Computed values

tetragonal NdRbTe4 in P4/nbm by r2SCAN+rVV10 -> root-mean-square displacement of Rb along one axis at 0 K 0.056 Å, root-mean-square displacement of Nd along one axis at 0 K 0.038 Å, root-mean-square displacement of Te along one axis at 0 K 0.042 Å
orthorhombic RhNbGe in Pnma, conduction-band electrons by r2SCAN with spin–orbit coupling (remark: The undoped crystal's own electrons and holes change the coefficient by 10 μV/K or more up to 10²¹ per cm³ at 300 K, up to 10²¹ at 600 K and up to 10²¹ at 900 K, and the second set's often at heavier doping and lower temperature too. Those values, of which some even have their sign reversed, hang on the overlap, and on giving electrons and holes the same relaxation time. HSE06 gives these bands no gap) -> Seebeck coefficient (1e+18 cm⁻³ doping, 900 K) 13 μV/K, Seebeck coefficient (1e+19 cm⁻³ doping, 900 K) 12 μV/K, Seebeck coefficient (1e+20 cm⁻³ doping, 900 K) 11 μV/K, Seebeck coefficient (1e+21 cm⁻³ doping, 900 K) -10 μV/K
CoAsO4 in I41md, at 600 K by r2SCAN+U -> heat-carrier mean free path (median) 27 nm, median v_g of heat-carrying phonons 5.0 km/s, median phonon scattering time for heat-carrying modes 5.4 ps
monoclinic TlBS3 in P21/c, temperature: 300 K by r2SCAN -> lattice thermal conductivity (κ_l) along [100] 0.35 W/m-K, κ_ph ∥ b 0.20 W/m-K, κ_L along c 1.2 W/m-K
rhombohedral Ga2Mg3Se6 in R3, temperature: 300 K by r2SCAN+rVV10 -> third-order anharmonic force in classically sampled thermal configurations as a percent of the harmonic force 20, percent 4-phonon contribution to τ⁻¹ of heat-carrying phonons 8, Wigner coherence term as a percentage of total κ_L 2
Sr2ZnMoO6 in I4/m by r2SCAN -> wavenumber of the most intense infrared band 598 1/cm, maximum IR mode intensity 2930 km/mol, total IR intensity 11699 km/mol, highest LO frequency of the IR-active modes 751 1/cm
ScAlCr2O6 in R3, at 600 K by r2SCAN+U -> phononic part of the thermal conductivity 9.1 W/m-K, isotopically pure κ_ph 9.1 W/m-K, κ_L at 100 nm grain size 6.5 W/m-K, phonon thermal diffusivity D_ph 2.4 mm²/s, volumetric heat capacity at constant volume 3.81 MJ/(m³ K), anharmonic phonon linewidth as a percentage of phonon frequency (weighted by heat capacity) 2.0
Ba5Sb4 in Cmce, holes by HSE06 with spin–orbit coupling -> peak relaxation-time-normalized power factor at 300 K 4.9 ×10¹⁰ W/(m K² s), peak relaxation-time-normalized power factor at 600 K 9.5 ×10¹⁰ W/(m K² s), peak relaxation-time-normalized power factor at 900 K 12 ×10¹⁰ W/(m K² s)